Calculated properties

According to PBEsol, Si: silicon with 1 C and 2 Si added, structure a23cdc has an E_rel (start = 0) of 0.41 eV.